According to r²SCAN, CdNaKO2 in #15 has a formation energy of -1.32 eV/atom.
According to r²SCAN+U+rVV10, WMnCdI7 in #12 has a formation energy of -0.52 eV/atom.